crystal & space group & theory & separation between the STH level and the top of the valence band [eV] & self-trapping energy for holes [eV] & STH level depth on oxygen [eV] \\
\hline
WCaO$_{4}$ & I4$_{1}$/a & r2SCAN meta-GGA & 1.65 & 0.45 & 1.65 \\